With LAK on r²SCAN geometries, we obtain for an H atom (of a hydroxyl; nearest O at 0.975 and 2.09 Å; its O has Zn at 2.04 Å (which has 6 O), Zn at 2.06 Å (4 O), In at 2.24 Å (6 O)) at interstitial H (charge +1; as a hydroxyl; nearest metals Zn at 2.4 Å, Zn at 2.5 Å, Ga at 2.6 Å, In at 2.8 Å and Zn at 2.8 Å) in amorphous InGaZnO4 cooled from the melt at 270 K/ps (remark: such values missed their lab check, which had only other elements; a learned potential made the glass; includes a lasting rearrangement of the glass) a ²H quadrupole coupling constant C_Q of 0.266 MHz and an electric-field-gradient (EFG) asymmetry η of 0.04.